Simulation summary

the reaction AlH2* + NiCl2* → AlH2Cl* + NiCl* on Al-terminated NiAl(100) by r²SCAN+rVV10//rev-vdW-DF2 (remark: the same calculation in rev-vdW-DF2 missed its lab check) => activation barrier from the separately adsorbed reactants 0.33 eV
otherwise H-covered 2×1 surface of 3C-SiC(001), reaction SiH3* + H* → SiH2* + H2(g) (elimination from an adsorbed fragment; the group's H leaves with the other site's H) at the two atoms of one dimer (Si-SiH3 and Si-H), 1.52 nm² cell by HSE06-D3(BJ)//r²SCAN+rVV10 (remark: not checked against measurements) => reaction energy (to the separated products, at the best site found) 1.98 eV
ZnTe:N (F-43m, N_N = 2.8×10²⁰ cm⁻³, 1.56% of Te sites), periodic array of neutral dopants, at the undoped r2SCAN+rVV10 lattice, no spin-orbit coupling by LAK on r²SCAN geometries (remark: not checked against measurements) => Fermi level below the valence band edge (undoped host with as many holes in jellium) 0.102 eV
monoclinic HfO2 (P21/c), Ti on Hf's site next to interstitial N, net spin 0 μB at charge -1 and 1 μB at charge -2, in a metastable form at charge -1 by r²SCAN + one-dimensional multiphonon theory with HSE06 coupling (remark: one charge is never the lowest (negative U); from an extrapolated curve; depends on where the coupling is taken; such values missed their lab check badly, and real capture can be far faster) => direct multiphonon capture cross-section at 300 K (electron capture at charge -1) 3.1e-16 cm²
germanium-doped Zn2SnO4 (P4122) with Ge substituting on 3.12% of Zn sites (7.7×10²⁰ cm⁻³), periodic array of neutral dopants, site beside 6 O, at the undoped r2SCAN lattice, site symmetry 2, no spin-orbit coupling by TASK on r²SCAN geometries (remark: the same calculation in HSE06 missed its lab check; another form is close in energy, and other methods may prefer it) => computed change in the band gap on doping (between the host-like band edges) -0.181 eV
C interstitial near the nitrided SiO2/4H-SiC interface on the polar faces, 5.6 Å into the amorphous SiO2 from interface 2, the C face, (000-1), of 4H-SiC against nitrided SiO2, bonded to 2 O + 1 Si at charge +2, bonded to 1 O + 2 Si at charge -2 by TASK (remark: one site in one model; includes a wider rearrangement of the stack; not converged with the cell's size; the same calculation in HSE06 missed its lab check) => transition level above valence band of 4H-SiC (+2/0) 0.20 eV
an SnS-type monolayer of SnGeSeTe (Ge and Te above, Sn and Se below), uniform polarization reversal at fixed lattice by r²SCAN+rVV10 (remark: not checked against measurements) => switching barrier 85.46 meV per 4-atom cell
the gas-phase oxidative addition WCp2 + H2S → WHCp2(SH) by r²SCAN-D4//ωB97X-D3(BJ) (remark: the same calculation in ωB97M-V missed its lab check on activation energies; part of the path wasn't followed, so the barrier may be higher; strong spin-orbit coupling is left out) => activation enthalpy at 298 K (from separated reactants, triplet path) 8.2 kJ/mol
HN(CH3)2* → N(CH3)2* + H* on the Mo/Si-terminated (110) surface of tetragonal MoSi2 by harmonic transition-state theory on RPBE//rev-vdW-DF2 => log10 of the forward rate constant in s⁻¹ (200 °C) 0.6, log10 of the forward rate constant in s⁻¹ (300 °C) 2.9, log10 of the forward rate constant in s⁻¹ (400 °C) 4.5, log10 of the backward rate constant in s⁻¹ (300 °C, per site at unit coverages) 3.5, log10 of the reaction probability per collision from the gas (300 °C) -10.6
indium monophosphide, V_In-Sn_In, in its lowest form at each charge by HSE06 => lowest principal value of the elastic dipole (positive if it expands the crystal) (charge -2, Fermi level at the valence band top) -9.4 eV, middle principal value of the elastic dipole (positive if it expands the crystal) (charge -2, Fermi level at the valence band top) -9.3 eV, highest principal value of the elastic dipole (positive if it expands the crystal) (charge -2, Fermi level at the valence band top) -8.5 eV
gas-phase dissociative ionization e⁻ + LaEt2(OH) → LaEt(OH)⁺ (rearranged) + C2H5 + 2 e⁻ by r²SCAN-D4//ωB97X-D3(BJ) (remark: not checked against measurements) => thermochemical threshold energy at 0 K 7.08 eV
nickel monosilicide (Pnma, #62), substrate-free layer, 1.17 nm thick, parallel to the (010) plane, 7 atomic layers, with 3.5 Cl atoms/nm² adsorbed in an ordered layer on the top face by r2SCAN (remark: not checked against measurements) => adsorption energy per Cl atom (against ½ Cl2, negative if bound, without zero-point energy) -2.28 eV
α-cristobalite SiO2(101) surface with 4.9 single silanol groups per nm², band of the C-C stretch of CH bonded to two C and Ru (mixed with the bend of CH bonded to two C and Ru; scissor of CH2 bonded to C and Ru; one mode per cell) at the reacting site after the step O-H* + Ru(EtCp)(dmpd) → O-Ru(dmpd)* + EtCpH (dmpd = 2,4-dimethylpentadienyl), 1.6 nm² cell by r²SCAN+rVV10 (remark: such values missed their lab check in r2SCAN+rVV10; the product may have lower forms) => harmonic wavenumber 1508 cm-1
C (Fd-3m), Si on C's site next to interstitial C, charge +1, spin 1/2, about Cs symmetry, nucleus: Si with 4 C at 1.74 to 1.78 Å, part of the defect, 2.33 Å from the atom with the most spin by DD-PBE0 on HSE06 geometries => net spin on the atom (in its Voronoi cell) 0.031 electrons
amorphous In-Ga-Zn-O (In:Ga:Zn = 1:3:2), O vacancy (charge +1; the missing O was bonded to 3 Ga; nearest metals Ga at 2.1 Å, Ga at 2.5 Å, Ga at 2.6 Å, Zn at 2.7 Å and Ga at 3.5 Å) by LAK on r²SCAN geometries (remark: not checked against measurements; a learned potential made the glass; this form is never the stable one in HSE06) => standard deviation of the whole ESR pattern from In, Ga and H hyperfine splittings 82.2 mT, standard deviation of the whole ESR pattern from In, Ga and H hyperfine splittings (without the nucleus that adds most) 19.3 mT, participation ratio of the spin (as a share of a cell of about 170 atoms) 0.043
a shorted capacitor of polar (Pca21) HfO2 (111) between V(111) electrodes, 6 cation planes thick, bcc V strained to fit the film, abrupt single-domain model, polarization counted from cubic fluorite by r²SCAN+rVV10 (remark: not checked against measurements) => lower principal strain of the electrode to fit the film (positive if tensile) -2.6 %, higher principal strain of the electrode to fit the film (positive if tensile) -0.1 %